| Formula | System | Method | Remark | log₁₀ of the reaction probability per gas-surface collision at 300 °C, without blocking by the layer |
|---|---|---|---|---|
| splitting of surface-bound H2O2 into 2 surface-bound OH fragments on iridium(111) with a pre-existing chlorine coverage of 7.8 atoms per nm² | simulation cell of 1.03 nm² in the surface plane | harmonic transition-state theory on optB88-vdW//rev-vdW-DF2 | the same calculation in rev-vdW-DF2 missed its lab check on clean surfaces' barriers; the saddle has no imaginary mode on a rigid slab; the layer rearranges into a higher form than its reference, and a lower one may exist; the search may have missed a lower arrangement of the layer; any barrier to entering the layer is left out; the saddle is mainly another motion than the bond's breaking | -0.4 |
| bond cleavage in CH3CH2OH* to yield CH3CH2O* and H* on Mo(110) with an acetylacetonate adlayer of 2.3 ligands nm⁻² | 1.75 nm² cell, acac: acetylacetonate | harmonic transition-state theory on optB88-vdW//rev-vdW-DF2 | the same calculation in rev-vdW-DF2 missed its lab check on clean surfaces' barriers; the layer has a lower arrangement that the search missed; the barrier may be too high, as the path starts above the reactants' lowest state; any barrier to entering the layer is left out | -0.6 |
| (CH3)2NNH2(ads) → CH3N(CH2)NH2(ads) + H(ads) on Ru(0001) with 1.3 nm⁻² of preadsorbed 2,4-dimethylpentadienyl | 1.59 nm² cell, dmpd: 2,4-dimethylpentadienyl | harmonic transition-state theory on optB88-vdW//rev-vdW-DF2 | the same calculation in rev-vdW-DF2 missed its lab check on clean surfaces' barriers; any barrier to entering the layer is left out; may be too fast, as any rise to the separated fragments isn't counted | 0.0 |
| reaction Rh(EtCp)(cod)* → Rh(cod)* + (EtCp)* on Rh(111) precovered with 5.7 CO per nm² | 1.57 nm² cell, cod: 1,5-cyclooctadiene | harmonic transition-state theory on rev-vdW-DF2 | this method missed its lab check on clean surfaces' barriers; any barrier to entering the layer is left out; the saddle is mainly another motion than the bond's breaking; may be too fast, as any rise to the separated fragments isn't counted | 0.0 |
| the reaction AlH3(N(CH3)3)* → AlH2(N(CH3)3)* + H* on Al-terminated γ-TiAl(110) precovered with 6.6 I per nm² | 1.37 nm² cell | harmonic transition-state theory on RPBE//rev-vdW-DF2 | the surface itself rearranges; the layer rearranges into a higher form than its reference, and a lower one may exist; may include a further rebuilding of the surface; any barrier to entering the layer is left out; no saddle was found on the path; may be too fast, as any rise to the separated fragments isn't counted | -10.3 |
| cleavage of Co(CH2CHCH2)(CO)3* into Co(CH2CHCH)(CO)3* and H* on CoSi(100) with Co/Si termination and 15.4 preadsorbed H per nm² | simulation cell of 1.56 nm² in the surface plane | harmonic transition-state theory on r2SCAN+rVV10//rev-vdW-DF2 | the same calculation in rev-vdW-DF2 missed its lab check on clean surfaces' barriers; the slab's lower magnetic state isn't used; may be too fast, as any rise to the separated fragments isn't counted | -2.9 |
| SiH3Cl* → SiH3* + Cl* over Si-terminated TaSi2(10-12) in the presence of 7.9 CH3O per nm² | simulation cell of 1.53 nm² in the surface plane | harmonic transition-state theory on optB88-vdW//rev-vdW-DF2 | the same calculation in rev-vdW-DF2 missed its lab check on clean surfaces' barriers; the layer has a lower arrangement that the search missed; the surface itself rearranges; the search may have missed a lower arrangement of the layer; may include a further rebuilding of the surface; any barrier to entering the layer is left out; no saddle, and the path may rise further | -5.1 |
| Mo(C6H6)2* → Mo(C6H6)* + C6H6* on silicon-terminated tetragonal MoSi2(112) with 4.8 preadsorbed CH3/nm² | simulation cell of 1.65 nm² in the surface plane | harmonic transition-state theory on RPBE//rev-vdW-DF2 | the barrier may be too high, as the path starts above the reactants' lowest state; the layer rearranges into a higher form than its reference, and a lower one may exist; the path may rise further; only an estimate, as no saddle converged; may be too fast, as any rise to the separated fragments isn't counted | -27.7 |
| surface step SiH3N(CH3)2* → SiH2N(CH3)2* + H* on the Ni termination of δ-Ni2Si(100) (cell axes b < a < c) covered beforehand with 5.7 CO per nm² | simulation cell of 1.05 nm² in the surface plane | harmonic transition-state theory on r2SCAN+rVV10//rev-vdW-DF2 | the same calculation in rev-vdW-DF2 missed its lab check on clean surfaces' barriers; the layer rearranges into a higher form than its reference, and a lower one may exist; may be too fast, as any rise to the separated fragments isn't counted | 0.0 |
| the reaction SiH2Cl2* → SiHCl2* + H* on Si-terminated Mo3Si(110) precovered with 8.9 Cl per nm² | 1.35 nm² cell | harmonic transition-state theory on r2SCAN+rVV10//rev-vdW-DF2 | the same calculation in rev-vdW-DF2 missed its lab check on clean surfaces' barriers; the barrier may be too low, as DFT didn't follow the whole path | -19.5 |